DFT results

1. Co₅FeZr₆ (Cmmm), (010) facet, 13.3 Å thin film: DFT (r2SCAN) magnetic moment per atom 0.31 μB per atom
2. V4Co3Ru (Im-3m): hybrid DFT (HSE06) magnetic moment per atom 0.89 μB per atom
3. CrInScF₆ (C2), (100) facet, 5.8 Å thin film: r2SCAN+rVV10 magnetic moment per atom 0.44 μB per atom
4. 1T-VS2 (P-3m1): DFT (PBEsol) magnetic moment per atom 0.20 μB per atom
5. TiHfMnIn₂S₆ (C2): HSE12s magnetic moment per atom 0.45 μB per atom
6. Co₄W (I4/m): MS0 magnetic moment per atom 1.05 μB per atom
7. LaCoNiP2 (I-4m2), (100) surface, 3.8 Å film: DFT (r2SCAN) magnetic moment per atom 0.00 μB per atom
8. Fe₂MnGe (F-43m), (110) facet, 6.0 Å thin film: hybrid DFT (HSE06) magnetic moment per atom 2.30 μB per atom
9. Rh₈W, (110) film, parent-cubic {100} orientation, thickness of about 11 Å, with replacement of the outermost rhodium by cobalt: DFT (r2SCAN) magnetic moment per atom 0.75 μB per atom
10. ReNb₃Se₈ (Cm): mBEEF magnetic moment per atom 0.00 μB per atom
11. GaCo₄Mn₃ (I4/mmm), (100) facet, 4.0 Å thin film: r2SCAN+rVV10 magnetic moment per atom 2.38 μB per atom
12. V₂ZrB₂ (I4/mmm), (100) facet, 5.1 Å thin film: DFT (PBEsol) magnetic moment per atom 0.24 μB per atom